optB88-vdW//rev-vdW-DF2 gives the decomposition CH3O* → HCHO* + H* over Si-terminated IrSi(011), indexed with b < a < c (remark: the same calculation in rev-vdW-DF2 missed its lab check) an energy barrier for the surface reaction from the adsorbed initial state of 1.46 eV.
r2SCAN+rVV10//rev-vdW-DF2 gives the dissociation of CH3N* into CH2N* and H* on the Si-terminated TiSi(210) surface (lattice parameters b < c < a) (remark: the same calculation in rev-vdW-DF2 missed its lab check) an energy barrier for the surface reaction from the adsorbed initial state of 0.83 eV.
rev-vdW-DF2 gives Ti(NH2)Cl2(ads) → Ti(NH2)Cl(ads) + Cl(ads) on TiN(100) with mixed N/Ti termination (remark: this method missed its lab check) an energy barrier for the surface reaction from the adsorbed initial state of 0.87 eV.
r2SCAN+rVV10//rev-vdW-DF2 predicts that the reaction cyclo[C(CCH2)CHCHCHCH]* → cyclo[C(C)CHCHCHCH]* + CH2* on Ni-terminated δ-Ni2Si(100) (axes b < a < c) (remark: the same calculation in rev-vdW-DF2 missed its lab check) has an energy barrier for the surface reaction from the adsorbed initial state of 1.24 eV and a saddle-point energy with respect to the gaseous reactant of -2.10 eV.
RPBE//rev-vdW-DF2 gives the reaction W(N(CH3)2)* → W* + N(CH3)2* on Si-terminated tetragonal WSi2(112) (remark: the saddle has no imaginary mode on a rigid slab; the barrier may be too low, as DFT didn't follow the whole path) an energy barrier for the surface reaction from the adsorbed initial state of 1.57 eV.
rev-vdW-DF2 gives H atom transfer from adsorbed CH3CH to the Si-terminated CoSi2(111) surface, leaving CH2CH* (remark: this method missed its lab check) an energy barrier for the surface reaction from the adsorbed initial state of 1.08 eV.
RPBE//rev-vdW-DF2 gives cyclo[CH(CH2CH3)CH2CH2CH2CH2CH2]* → cyclo[C(CH2CH3)CH2CH2CH2CH2CH2]* + H* on Mo(321) (remark: the reactant is unbound in this method, so this means little) an energy barrier for the surface reaction from the adsorbed initial state of 0.96 eV.
rev-vdW-DF2 predicts that the reaction HCHO* → CH2* + O* on Si-terminated Mo5Si3(110) (remark: this method missed its lab check) has an energy barrier for the surface reaction from the adsorbed initial state of 1.07 eV and a saddle-point energy with respect to the gaseous reactant of -0.85 eV.